Calculated properties

Calculations on (cyclopentadienyl)tris(dimethylamido)hafnium adsorbed on a full inhibitor layer of diethyl sulfide (bound by Et2S → C2H5S* + C2H5*; 2.7 per nm²) on bare W(110) slab (1.48 nm² periodic slab model) with transition-state theory on r²SCAN+rVV10 (remark: not checked against measurements; with estimated vibrations) yield a Arrhenius activation energy of molecular desorption (250 °C) of 0.67 eV, a log10 of the prefactor of molecular desorption in s⁻¹ (250 °C) of 19.1, a log10 of the rate constant of molecular desorption in s⁻¹ (150 °C) of 11.1 and a log10 of the rate constant of molecular desorption in s⁻¹ (250 °C) of 12.7.
Calculations on Hf(NMe2)4 adsorbed on TiN(111), with a full layer of NH in the places of the next N (coverage 0.68 per nm², intact) with vdW-DF2 (remark: not checked against measurements; an idealized termination) yield an adsorption energy (negative if bound) of -0.73 eV.
With r²SCAN+rVV10//rev-vdW-DF2, we obtain for the reaction Ti(N(CH3)2)2* + H* → Ti(N(CH3)2)* + HN(CH3)2* on Si/Ti-terminated Ti5Si3(0001) (remark: the same calculation in rev-vdW-DF2 missed its lab check; run without spin, with rev-vdW-DF2's change with spin added; the program warned about an electronic state; the saddle is only one stage's, and another may be higher; DFT didn't follow the whole path) an activation barrier from the separately adsorbed reactants of 2.28 eV.
With r²SCAN+rVV10, we obtain for a gain peak (mostly the Si-H stretch of SiH2 bonded to I and O) in the infrared difference spectrum (after less before, reacting groups only, field normal to the surface, 20 cm-1 line width) of the step O-H* + SiH2I2 → O-SiH2I* + HI on amorphous SiO$_{2}$ surface with 4.1 OH groups per nm² (slab model with a cell area of 1.5 nm²) (remark: not checked against measurements; one small patch, and a learned potential made the glass; the product may have lower forms) an infrared intensity gained (per cell, as that of one line of the same height) of 43 km/mol.
Calculations on the gas-phase dissociative ionization e⁻ + RhCp(CO)(SMe2) → Rh(CO)(SMe2) + Cp⁺ + 2 e⁻ with B2GP-PLYP-D3(BJ)//ωB97X-D3(BJ) (remark: not checked against measurements) yield a thermochemical threshold energy at 0 K of 11.83 eV.
With rev-vdW-DF2, we obtain for the reaction Ru(cod)(CO)2* → Ru(cod)(CO)* + CO* on Ru(0001) (cod: 1,5-cyclooctadiene) (remark: this method missed its lab check) an activation barrier from the adsorbed reactant of 0.49 eV.
With PBEsol ΔSCF on r²SCAN+rVV10 geometries, we obtain for a surface Hf atom (bonded to 6 O, and to F of the adsorbate; 1.1 Å below the adsorbate-free surface's top heavy atom) beside intact adsorbed CF4 on clean monoclinic HfO$_{2}$($\bar{1}$11) surface (0.76 nm⁻² coverage) (remark: its lab check passed, but had no case like this; less sure for a transition metal in a compound) a core-level Hf 4f7/2 binding-energy shift (relative to the substrate's own line) of 0.29 eV.
Calculations on the gas-phase dissociation MoMeF⁻ → MoMe⁻ + F with ωB97M-V//ωB97X-D3(BJ) (remark: not checked against measurements; a ground state's spin is unsure) yield a dissociation energy at 0 K of 5.57 eV.
With r²SCAN with half a core hole, we obtain for an O atom (neighbours Ga at 1.91 Å (which has 4 O), Zn at 1.93 Å (4 O), Zn at 2.01 Å (4 O), Zn at 2.11 Å (4 O)) in amorphous multicomponent oxide with In, Ga and Zn cations in a mole ratio of 1:3:6 (defect-free, melt-quenched sample 4, broadened by 1 eV, energy scale aligned to the experimental peak of ZnO) (remark: not checked against measurements; a learned potential made the glass) a peak cross-section of the O K-edge absorption (1st of 2 peaks) of 1.20 Mb and a peak cross-section of the O K-edge absorption (2nd of 2 peaks) of 1.11 Mb.
With rev-vdW-DF2, we obtain for the reaction Mo((CH3)3CNH)(NH3)* → Mo((CH3)3CNH2)(NH2)* on Mo/N-terminated β-Mo2N(001) (remark: this method puts whole depositions too far uphill) a reaction energy (each species adsorbed separately) of -0.10 eV.
With rev-vdW-DF2, we obtain for SiHI adsorbed on Si-terminated TiSi(210) (axes b < c < a) (remark: this method missed its lab check) a formation energy (against SiH4(g), HI(g) and H2(g)) of -1.88 eV.
Calculations on a Ga atom (bonded to 5 O at 1.83 to 2.17 Å) in amorphous In-Ga-Zn oxide (In:Ga:Zn = 3:1:2) (defect-free, quenched sample 4) with HSE06 on r²SCAN geometries (remark: such values missed their lab check; a learned potential made the glass) yield a quadrupole coupling C_Q of ⁷¹Ga of -22.1 MHz.
Calculations on C on O's site next to Cl on O's site in β-Ga2O3 in C2/m (in its lowest form at each charge) with DD-r²SCAN (remark: its two charges lie on unlike sites or axes; not checked against measurements) yield a transition level above valence band (+1/-1) of 3.95 eV, a pressure coefficient of the transition level's height above the valence band (+1/-1) of 13 meV/GPa and a pressure coefficient of the transition level's depth below the conduction band (+1/-1) of 31 meV/GPa.
Calculations on an O atom (neighbours Ga at 1.85 Å (which has 4 O), Zn at 1.89 Å (3 O), Zn at 1.98 Å (4 O); 3.93 Å from the defect) at an O vacancy (charge +2; the missing O was bonded to 2 Ga and 1 Zn; nearest metals Zn at 1.8 Å, Ga at 2.2 Å, Ga at 2.3 Å, Zn at 2.9 Å and Zn at 3.4 Å) in a-InGaZnO$_{4}$ with r²SCAN ΔSCF (remark: not checked against measurements; a learned potential made the glass; without the cell's charged background, about 0.2 eV higher per unit of positive charge) yield a core-level O 1s binding-energy shift (relative to its element's mean in the defect-free film) of 0.41 eV.
With PBEsol on r²SCAN+rVV10 geometries, we obtain for a shorted capacitor of polar (Pca21) Hf0.5Zr0.5O2 (001) between NbN(110) electrodes (8 cation planes thick, ordered alloy, rock-salt NbN strained to fit the film, abrupt single-domain model, polarization counted from cubic fluorite) (remark: the same calculation in r2SCAN+rVV10 missed its lab check; includes any change in the interface's bonding) a change in the electron barrier on polarization switching (pointing away from the electrode minus toward it) of 1.23 eV.
Calculations on a surface In atom (bonded to 5 O, and to O of the adsorbate; 1.2 Å below the adsorbate-free surface's top heavy atom; one of 2 alike) beside reacted acetic acid (split into C2H3O2 (on In) and H (on O)) on bare (111) slab of bixbyite-phase In$_{2}$O$_{3}$ (0.56 nm⁻² coverage) with HSE06 ΔSCF on r²SCAN+rVV10 geometries (remark: its calibration, in a metal, may not carry over; other products may be lower) yield a core-level In 3d5/2 binding energy (from the vacuum level of the adsorbate-free surface, calibrated to one measured line) of 449.56 eV.